DFT results

| crystal | space group | system | theory | remark | E_surf [J/m2] | experiment |
|---|---|---|---|---|---|---|
| (105) tetragonal TbRh2Si2 surface | I4/mmm | - | r2SCAN | - | 1.81 | - |
| Lu4ON3 | Pm-3m | (100) surface | PBE | - | 1.14 | - |
| (111) cubic AcRh3B surface | Pm-3m | - | r2SCAN+rVV10 | - | 1.94 | - |
| (01-12) α-AgGaO2 surface | - | - | r2SCAN | - | 0.82 | - |
| tetragonal Sr2O(O2) | P4/mmm | (111) facet | r2SCAN+rVV10 | perhaps lowered by a distortion | 0.74 | - |
| (001) tetragonal Hf2Pd surface | I4/mmm | alternative termination | PBE | - | 1.71 | - |
| CoAuO2 | R-3m | (01-12) surface, no spin | r2SCAN | - | 1.24 | - |
| BaNi2Si2 | Cmcm | (001) surface, another cut, no spin | r2SCAN+rVV10 | - | 1.18 | - |
| (110) tetragonal CaPdH2 surface | P4/mmm | - | r2SCAN+rVV10 | - | 0.93 | - |
| OsGa2 | Fddd | (131) surface | r2SCAN+rVV10 | - | 2.07 | - |
| (12-32) rhombohedral TbNi12B6 surface | R-3m | nonmagnetic calculation | r2SCAN | - | 2.31 | - |
| (100) monoclinic SiO2 surface | C2/m | - | r2SCAN+rVV10 | - | 1.59 | SiO2 (amorphous): mean surface energy 0.259 J/m² (296 K, heat of solution) |
| (001) tetragonal Ca6AlSbO2 surface | P4/mmm | - | r2SCAN | - | 0.70 | - |
| (100) rock-salt SrS surface | Fm-3m | - | r2SCAN | - | 0.46 | - |
| (111) cubic NaPt3B surface | Pm-3m | - | r2SCAN+rVV10 | - | 1.70 | - |
| (001) tetragonal LaZrSi surface | P4/nmm | - | r2SCAN | - | 0.44 | - |
| (10-11) hexagonal SrAgBi surface | P6_3/mmc | - | r2SCAN+rVV10 | - | 0.71 | - |
| (110) tetragonal PrGaSi surface | I4_1md | - | r2SCAN | - | 1.07 | - |
| (101) tetragonal Nb2OsB2 surface | P4/mnc | - | r2SCAN | - | 2.72 | - |
| (311) monoclinic Lu5Ir2 surface | C2/c | - | r2SCAN | - | 1.30 | - |
| (0001) rhombohedral NbMoAs2S4 surface | R3m | - | r2SCAN | - | 0.04 | - |
| (111) antiperovskite La3InC surface | - | - | PBE | perhaps lowered by a distortion | 0.75 | - |
| (01-12) trigonal Th3C2N surface | P-3m1 | - | r2SCAN | - | 0.95 | - |
| (010) double perovskite Nd2ZnTiO6 surface | - | - | r2SCAN | - | 1.26 | - |